DFT results

crystal & symmetry & functional & remark & result \\
\hline
cobalt germanide Co$_3$Ge & P6$_3$/mmc & DFT (r2SCAN) & - & density of states within about 0.2 eV of the Fermi energy 0.948 states/eV per atom; spin polarization near E$_F$ -55.62 %; largest local spin magnetic moment μ$_{spin}$ 1.543 μ_B \\
ordered Si$_{0.5}$Sn$_{0.5}$ & P6$_3$mc & DFT (r2SCAN) & - & E$_{form}$ 0.16 eV atom⁻¹ \\
ordered Cd$_{0.25}$Hg$_{0.25}$Zn$_{0.5}$Se & Pm & DFT (PBEsol) & - & G$_H$ 20.39 GPa; Hill-averaged Young's modulus 54.68 GPa; Poisson's ratio ν$_H$ in the Hill approximation 0.341; longitudinal wave velocity of the polycrystalline aggregate 3.678 km s⁻¹; transverse wave speed c$_T$ in a polycrystalline solid 1.808 km s⁻¹ \\
Fe-Mn-Pt-Ni compound Fe$_2$Mn$_3$Pt$_2$Ni & Pmm2 & DFT (PBEsol) & - & E$_{form}$ -0.01 eV atom⁻¹ \\
tin silicide SnSi$_2$ & P6/mmm & r2SCAN+SOC & doubtful: it includes the strain energy of another functional's geometry & structural energy difference relative to the C2/m form 137.8 meV/atom \\
Ru-Sn compound RuSn$_2$ & P4/mmm & DFT (r2SCAN) & - & density of states within about 0.2 eV of the Fermi energy 0.474 states/eV per atom; average Fermi velocity 2.828 10⁵ m/s; G$_H$ 53.36 GPa; Hill-averaged Young's modulus 137.7 GPa; elastic modulus C$_{11}$ 196.7 GPa; elastic modulus C$_{12}$ 66.50 GPa \\
Ca-Pd-Au compound Ca$_5$PdAu$_4$ & P4/mmm & DFT (PBEsol) & - & E$_{form}$ -0.73 eV atom⁻¹ \\
ordered CoGe$_{0.4}$Si$_{0.6}$ & P2/m & DFT (PBEsol) & - & cell length a 6.193 angstrom; b lattice parameter 2.718 angstrom; cell parameter along the c axis 6.591 angstrom; ρ$_{calc}$ 7.864 g cm⁻³; ⟨d$_{NN}$⟩ 2.382 angstrom; cell angle beta (conventional cell) 93.84 ° \\